r2SCAN+rVV10 gives a random solid solution of Pb0.875V0.125O in P4/nmm an E_form of -1.33 eV/atom.

hybrid DFT (HSE06) predicts that the Ga-F pair (Ga_{In}–F_{i}) in c-In2O3 (remark: Ga_In–F_i can rearrange into a lower defect) has an ε(0/-1) − Ev of 1.19 eV and an Ec − ε(0/-1) of 1.41 eV.

r2SCAN+U predicts that V3O5F3 in Cc has a net spin moment of 0.18 μ_B/atom.

r2SCAN+rVV10 predicts that the (100) surface of BaAg2Te2 in Pnma (Ba termination above Te) has a calculated energy gap at the surface of 1.10 eV.

DFT (r2SCAN) gives the (210) surface of δ-VN (VN termination above VN) a γ_surf of 1.65 J/m^2.

DFT (r2SCAN) predicts that the (0001) surface of rhombohedral Cr2S3 (half a layer of Cr termination above 3 S) has an energy of occupied surface states above the valence band maximum of 0.15 eV, an E_CBM − ESS (lowest unoccupied surface state) of 0.44 eV and a directionally averaged tensile surface stress of 0.2 N/m.

DFT (r2SCAN) gives the (110) surface of NdFe4Al8 in I4/mmm (ending in 2 Al over 2 Al and 2 Fe and, on the other side, ending in NdFe2 over 2 Al) an averaged surface energy E_surf of 1.88 J/m^2 and a half the trace of the mean surface stress tensor (tensile positive) of 0.9 N/m.

DFT (r2SCAN) predicts that the (101) surface of Mg3Pd4Ga in I4/mmm (half a layer of Mg termination above Pd) has an E_vac − EF of 3.86 eV.

r2SCAN with HSE06 band edges gives Sr-site Fe in β-Sr2SiO4 (4e site at (0.31, 0.16, 0.08), most favorable growth conditions for the defect) an E_form (EF at midgap) of 1.49 eV.

DFT (r2SCAN) gives the (010) surface of β-Ga2Se3 in Cc (ending in Se over GaSe) a Δz of surface Se (positive away from the slab center) of 0.07 Å.

r2SCAN with HSE06 band edges predicts that the H interstitial in wollastonite-2M (CaSiO3) has an ε(+1/-1) − Ev of 4.51 eV and an Ec − ε(+1/-1) of 2.20 eV.

hybrid DFT (HSE06) predicts that the (010) surface of Pr2Ta2O7Cl2 in C2/m (ending in Pr2Ta2O7Cl2 over Pr2Ta2O7Cl2, from the bulk band edges) (remark: 4f levels left out) has a CBM depth below vacuum of 2.61 eV.

DFT (r2SCAN) predicts that the (110) surface of antiperovskite Co3ZnC (CoZnC termination above 2 Co) has an E_vac − EF of 4.50 eV.

hybrid DFT (HSE06) gives N-site Si in rock salt AlN (remark: further charges may be stable) an ε(+3/+1) − Ev of 1.50 eV, an Ec − ε(+3/+1) of 4.55 eV, an ε(+1/0) − Ev of 1.87 eV, an Ec − ε(+1/0) of 4.18 eV, an ε(0/-1) − Ev of 2.25 eV and an Ec − ε(0/-1) of 3.81 eV. In experiments on AlN (P63mc), the defect level below the conduction band is 0.32 eV (for Si, donor, activation energy, Hall effect) and the defect level below the conduction band is 250 meV (for Si, donor).

r2SCAN+rVV10 with HSE06 band edges predicts that a Mg-site vacancy in MgCd4S5 in I-4 (growth conditions giving the lowest defect formation energy) has an E_form (EF at midgap) of 2.21 eV.

r2SCAN with HSE06 band edges gives V on Zn's site in AgZnVO4 in I-4 (in equilibrium with the phases into which the crystal would decompose) (remark: further charges may be stable) an E_form (EF at midgap) of 2.90 eV.